Formula  Symmetry  Method  DOS within ~0.4 eV of EF [states/eV per atom]
AsSc  Cmcm  BEEF-vdW  0.173